First-principles data

In-Zn-O in the amorphous phase (In:Zn at. ratio 1:2), O atom (bonded to 1 In and 2 Zn; 1.42 Å from the defect) at interstitial H (charge +1; as a hydroxyl; nearest metals Zn at 2.4 Å, Zn at 2.4 Å, Zn at 2.5 Å, Zn at 2.6 Å and In at 2.6 Å) by DFT-r2SCAN (remark: such values missed their lab check; a learned potential made the glass) => ¹⁷O QCC (C_Q) 2.44 MHz, electric field gradient asymmetry parameter 0.64
outward migration of fluorine at W(100), absorbed F (up to 2.15 Å deep) to adsorbed, each in its lowest-energy site, 1.2 atoms/nm² by rev-vdW-DF2 (remark: not checked against measurements) => overall activation barrier E_a (not ZPE-corrected) 0.36 eV, zero-point energy (ZPE) contribution to the activation barrier 0.02 eV, prefactor of the rate constant at 300 °C 1e+12 s⁻¹